We ran Boltzmann equation in r2SCAN on In2TeO6 [P321] and found that its r2SCAN BTE coherent share of κ$_{lat}$ at room temperature is 4.70 %, its lattice thermal conductivity anisotropy ratio κ$_{max}$/κ$_{min}$ at room temperature (BTE, r2SCAN) is 1.04, its smallest principal value of the lattice thermal conductivity tensor at room temperature from the Boltzmann transport equation with r²SCAN is 8.20 W/(m K), its average relative linewidth ⟨Γ/ω⟩ at room temperature from the r2SCAN phonon Boltzmann equation is 1.16 % and its directionally averaged lattice contribution to the thermal conductivity at room temperature (DFT, r2SCAN) is 8.3 W/(m K).
We ran Boltzmann equation in r2SCAN on Zn3BeSe4 [P-43m] and found that its r2SCAN BTE coherent share of κ$_{lat}$ at room temperature is 0.95 %, its lattice thermal conductivity anisotropy ratio κ$_{max}$/κ$_{min}$ at room temperature (BTE, r2SCAN) is 1.00, its minimum over directions of the r2SCAN lattice thermal conductivity (LTC) at room temperature is 16.0 W/(m K), its average relative linewidth ⟨Γ/ω⟩ at room temperature from the r2SCAN phonon Boltzmann equation is 0.67 % and its Tr(κ$_L$)/3 at room temperature from DFT (r2SCAN) and the Boltzmann transport equation is 15.97 W/(m K).